- CdHg4SeTe4 (R3m), (11-20) biaxial strain, ε = +1.5%: Stillinger-Weber (force field) ΔE vs. the undeformed cell 3.135 meV per atom, avg. in-plane stress (+ = tension) 1.023 GPa